Task: estimate the r2SCAN+rVV10 with HSE06 band edges result for an orthorhombic Zn2SnO4(001) [spinel (100)]/tetragonal Bi2O2Se(101) junction.
Answer: valence band discontinuity ΔEv (positive if higher in the film) -1.21 eV

Q: What does r2SCAN with HSE06 band edges give for TiZn3 on GaN(10-10) (remark: this method failed its lab check)?
A: The ΦBn is 0.63 eV and the ΦBp is 2.53 eV.

Q: What does r2SCAN+rVV10 give for the TiN(001)/SiC(110) (zinc blende structure) interface?
A: The interface spacing is 2.23 Å.

Task: estimate the r2SCAN+rVV10 with HSE06 band edges result for a ZrS2/Mo0.75W0.25Te2 heterobilayer (remark: unreliable, as it has next to no gap; this method failed a lab check: barrier for holes).
Answer: valence band discontinuity ΔEv (positive if higher in the bottom layer) 1.819 eV

Q: What does r2SCAN+rVV10 with dielectric-dependent hybrid r2SCAN band edges give for a tetragonal AlInP2(100) [zincblende (110)]/tetragonal CdSnP2(110) junction (remark: not checked against measurements)?
A: The valence band discontinuity ΔEv (positive if higher in the film) is -0.41 eV and the conduction band discontinuity ΔEc (positive if higher in the film) is 0.68 eV.

Task: estimate the r2SCAN+rVV10 result for monoclinic HfZrO4(001) [ferroelectric hafnia (100)] on top of orthorhombic Si2N2O(110).
Answer: separation work 2.82 J/m2, shortest nearest-neighbour distance across the interface 1.66 Å and interface dipole Δ -0.56 eV

Task: estimate the r2SCAN with hybrid band edges result for a 4H-SiC channel with an a-Ba0.6Hf0.4O1.4 dielectric (remark: a learned potential made the glass).
Answer: valence band discontinuity ΔEv (positive if higher in the semiconductor) 2.056 eV

Task: estimate the r2SCAN+rVV10 with HSE06 band edges result for a monoclinic BaBiO3(111)/rhombohedral B6As(10-11) junction.
Answer: valence band discontinuity ΔEv (positive if higher in the film) 0.32 eV and conduction band discontinuity ΔEc (positive if higher in the film) -2.48 eV